Simulation summary

Crystal & Space group & Case & Method & Remark & Result \\
\hline
CeZnZr$_3$N$_6$ & Cmc2$_1$ & (001) slab & r2SCAN meta-GGA & may be polar & surface energy γ 1.26 J m⁻² \\
Al$_5$As$_3$SeS$_2$ & Pmc2$_1$ & (100) slab & r²SCAN+rVV10 & - & surface energy γ 0.73 J m⁻² \\
TmYBi$_2$ & R$\bar{3}$m & (10$\bar{1}$4) slab, slab: large & r2SCAN meta-GGA & - & r2SCAN-calculated hydrogen adsorption energy ΔE_H 0.90 eV; *CO adsorption energy ΔE from r2SCAN -0.77 eV; atomic hydrogen adsorption energy minus CO adsorption energy from the r²SCAN meta-GGA 1.67 eV \\
ordered Mg$_{0.4}$Cd$_{0.6}$Te$_{0.2}$Se$_{0.8}$ & I$\bar{4}$m2 & - & r²SCAN+rVV10 & - & magnetic moment 0.00 μ_B/atom \\
rubidium hexatitanate & C2/m & - & DD-r²SCANH with spin-orbit coupling & - & theoretical electronic band gap 5.01 eV \\
Ba$_2$PbTiO$_6$ & Pc & - & r2SCAN meta-GGA & - & modulus of elasticity in shear 55 GPa; Young modulus 141 GPa \\
Bi$_2$Sc$_2$In$_2$S$_9$ & P2$_1$/m & - & r²SCAN+rVV10 & - & formation enthalpy -1.13 eV per atom \\
Cu$_{24}$Ge$_7$Sb & Imm2 & - & r2SCAN meta-GGA & - & formation enthalpy 0.03 eV per atom \\
Cs$_2$Ga$_2$O(BO$_3$)$_2$ & P2$_1$/c & - & r2SCAN meta-GGA & - & incompressibility 35 GPa \\
OsTeSe & P2$_1$3 & - & r2SCAN meta-GGA & - & V/N 20.0 Å³ per atom \\
Co$_7$Al$_4$Te$_2$ & P4mm & - & r2SCAN meta-GGA & - & modulus of elasticity in shear 76 GPa; Young modulus 183 GPa \\
SrNiIrGaGe & P4/nmm & (001) slab & r2SCAN meta-GGA & on the Sr side of (001), C next to Sr, H to Ir & E$_{FS}$(CH$_4$ dissociation, adjacent fragments, r²SCAN) 0.21 eV \\
Zn$_2$SeF$_2$ & P$\bar{4}$m2 & - & r²SCAN+rVV10 & - & ρ 4.08 g/cc; cohesive energy of the solid 3.17 eV per atom \\
CaSnTe$_2$ & R$\bar{3}$m & interstitial H & r²SCAN+rVV10, against HSE06's band edges & - & depth of the donor charge transition level from the CBM 1.22 eV; acceptor ionization energy 0.30 eV; distance of the deepest charge transition level from the closer band edge 0.30 eV; E$_f$(H_i⁺, E$_F$ = E$_{VBM}$) 1.72 eV \\
La$_2$CoTiO$_6$ & P2$_1$/c & - & r²SCAN+U & - & magnetic moment 0.00 μ_B/atom \\
Ti3Ta18Nb3Hg5Cd & Cmm2 & - & r2SCAN meta-GGA & - & formation enthalpy 0.02 eV per atom \\